Simulation summary

Q: What does r²SCAN give for a Ga atom (bonded to 4 O; 2.91 Å from the defect) at interstitial H (charge -1; as a hydroxyl; nearest metals Ga at 2.4 Å, In at 2.6 Å, Ga at 2.6 Å, Ga at 2.9 Å and In at 3.2 Å) in amorphous oxide of In and Ga in the atomic ratio 1:5 (remark: such values missed their lab check; a learned potential made the glass; metals trap two of the electrons, and in HSE06 such forms are almost never as stable as charge +1; includes a lasting rearrangement of the glass)?
A: The ⁷¹Ga C_Q is 12.0 MHz and the EFG asymmetry parameter η is 0.42.

Task: estimate the LAK on r2SCAN geometries result for a Ga atom (bonded to 4 O; 3.49 Å from the defect) at an O vacancy (charge +2; the missing O was bonded to 1 In and 2 Ga; nearest metals Ga at 2.0 Å, In at 2.0 Å, Ga at 3.0 Å, Ga at 3.1 Å and Ga at 3.5 Å) in amorphous indium gallium zinc oxide with an atomic ratio of In:Ga:Zn = 2:3:1 (remark: such values missed their lab check; a learned potential made the glass).
Answer: ⁷¹Ga C_Q 21.2 MHz

Task: estimate the HSE06 on r2SCAN geometries result for a Ga atom (bonded to 4 O at 1.81 to 1.92 Å) (the 4th highest in coupling of 6 such) in amorphous oxide of Ga and Zn in the atomic ratio 1:1 (defect-free, melt-quenched sample 3) (remark: such values missed their lab check; a learned potential made the glass).
Answer: ⁷¹Ga C_Q -17.5 MHz

Q: What does r²SCAN give for a Ga atom (bonded to 4 O; 3.16 Å from the defect) at an O vacancy (charge +2; the missing O was bonded to 1 In and 2 Ga; nearest metals In at 2.4 Å, Ga at 2.4 Å, Zn at 2.7 Å, Zn at 2.8 Å and Zn at 3.0 Å) in amorphous indium gallium zinc oxide with an atomic ratio of In:Ga:Zn = 1:2:1 (remark: such values missed their lab check; a learned potential made the glass; the sign means little, as η is near 1)?
A: The ⁷¹Ga C_Q is -10.3 MHz and the EFG asymmetry parameter η is 0.97.

Q: What does r²SCAN give for a Ga atom (bonded to 4 O at 1.83 to 1.87 Å) (the 2nd highest in coupling of 3 such) in amorphous oxide of Ga and Zn in the atomic ratio 2:1 (defect-free, melt-quenched sample 4) (remark: such values missed their lab check; a learned potential made the glass)?
A: The ⁷¹Ga C_Q is 11.2 MHz and the EFG asymmetry parameter η is 0.50.

Task: estimate the HSE06 on r2SCAN geometries result for a Ga atom (bonded to 4 O at 1.80 to 1.93 Å) in amorphous oxide of In and Ga in the atomic ratio 1:2 (defect-free, melt-quenched sample 4) (remark: such values missed their lab check; a learned potential made the glass).
Answer: ⁷¹Ga C_Q -24.3 MHz

Task: estimate the HSE06 on r2SCAN geometries result for a Ga atom (bonded to 4 O; 2.67 Å from the defect) at interstitial H (charge +1; as a hydroxyl; nearest metals Ga at 2.4 Å, Zn at 2.6 Å, Ga at 2.7 Å, Ga at 2.9 Å and Zn at 3.0 Å) in amorphous indium gallium zinc oxide with an atomic ratio of In:Ga:Zn = 1:3:2 (remark: such values missed their lab check; a learned potential made the glass).
Answer: ⁷¹Ga C_Q 16.6 MHz

Task: estimate the r²SCAN result for a Ga atom (bonded to 5 O at 1.88 to 2.11 Å) in amorphous indium gallium zinc oxide with an atomic ratio of In:Ga:Zn = 1:4:1 (defect-free, melt-quenched sample 7) (remark: such values missed their lab check; a learned potential made the glass).
Answer: ⁷¹Ga C_Q -7.7 MHz and EFG asymmetry parameter η 0.58

Task: estimate the HSE06 on r2SCAN geometries result for a Ga atom (bonded to 5 O at 1.87 to 2.23 Å) in amorphous oxide of Ga and Zn in the atomic ratio 5:1 (defect-free, melt-quenched sample 6) (remark: such values missed their lab check; a learned potential made the glass).
Answer: ⁷¹Ga C_Q -11.9 MHz

Task: estimate the LAK on r2SCAN geometries result for a Ga atom (bonded to 4 O; 3.34 Å from the defect) at an O vacancy holding one H (charge +1; as H on metal; the missing O was bonded to 1 Ga and 3 Zn; nearest metals Ga at 1.8 Å, Zn at 2.3 Å, Zn at 2.4 Å, Zn at 2.5 Å and Zn at 3.6 Å) in amorphous oxide of Ga and Zn in the atomic ratio 1:2 (remark: such values missed their lab check; a learned potential made the glass).
Answer: ⁷¹Ga C_Q 23.5 MHz

Q: What does r²SCAN give for a Ga atom (bonded to 6 O at 1.86 to 2.21 Å) in amorphous oxide of In and Ga in the atomic ratio 1:1 (defect-free, melt-quenched sample 6) (remark: such values missed their lab check; a learned potential made the glass)?
A: The ⁷¹Ga C_Q is -22.0 MHz and the EFG asymmetry parameter η is 0.28.

Q: What does r²SCAN give for a Ga atom (bonded to 4 O; 2.88 Å from the defect) at interstitial H (charge -1; as a hydroxyl; nearest metals Ga at 2.3 Å, In at 2.3 Å, In at 2.6 Å, In at 2.9 Å and Ga at 2.9 Å) in amorphous indium gallium zinc oxide with an atomic ratio of In:Ga:Zn = 3:2:1 (remark: such values missed their lab check; a learned potential made the glass; it may ionize in a larger cell; metals trap two of the electrons, and in HSE06 such forms are almost never as stable as charge +1)?
A: The ⁷¹Ga C_Q is 15.4 MHz and the EFG asymmetry parameter η is 0.32.

Q: What does HSE06 on r2SCAN geometries give for a Ga atom (bonded to 4 O; 3.20 Å from the defect) at an O vacancy holding one H (charge +1; as H on metal; the missing O was bonded to 3 Ga; nearest metals Ga at 1.9 Å, Ga at 2.2 Å, Ga at 2.2 Å, Ga at 3.2 Å and Ga at 3.4 Å) in a-Ga2O3 (remark: such values missed their lab check; a learned potential made the glass)?
A: The ⁷¹Ga C_Q is -17.6 MHz.

Task: estimate the HSE06 on r2SCAN geometries result for a Ga atom (bonded to 4 O; 3.39 Å from the defect) at two interstitial H from a split H2 (charge 0; as one H on metal and a hydroxyl; the metals nearest to either H are Zn at 1.7 Å, In at 2.1 Å, Zn at 2.5 Å, Zn at 2.5 Å and In at 2.7 Å) in amorphous InGaZnO4 (cooled at 270 K/ps) (remark: such values missed their lab check; a learned potential made the glass).
Answer: ⁷¹Ga C_Q -17.6 MHz

Q: What does HSE06 on r2SCAN geometries give for a Ga atom (bonded to 4 O at 1.85 to 1.87 Å) in amorphous indium gallium zinc oxide with an atomic ratio of In:Ga:Zn = 1:3:6 (defect-free, melt-quenched sample 8) (remark: such values missed their lab check; a learned potential made the glass; the sign means little, as η is near 1)?
A: The ⁷¹Ga C_Q is 9.6 MHz.

Q: What does LAK on r2SCAN geometries give for a Ga atom (bonded to 5 O; 3.52 Å from the defect) at an O vacancy (charge +2; the missing O was bonded to 3 In and 1 Ga; nearest metals In at 2.3 Å, Ga at 2.4 Å, In at 2.5 Å, In at 3.2 Å and Ga at 3.5 Å) in amorphous oxide of In and Ga in the atomic ratio 2:1 (remark: such values missed their lab check; a learned potential made the glass)?
A: The ⁷¹Ga C_Q is 14.9 MHz.

Task: estimate the r²SCAN result for a Ga atom (bonded to 4 O; 2.55 Å from the defect) at interstitial H (charge -1; as H on metal; nearest metals Zn at 1.6 Å, In at 1.9 Å, Ga at 2.5 Å, Ga at 3.0 Å and Ga at 3.4 Å) in amorphous indium gallium zinc oxide with an atomic ratio of In:Ga:Zn = 1:1:2 (remark: such values missed their lab check; a learned potential made the glass; usually not the lowest form at this charge; includes a lasting rearrangement of the glass).
Answer: ⁷¹Ga C_Q -13.3 MHz and EFG asymmetry parameter η 0.40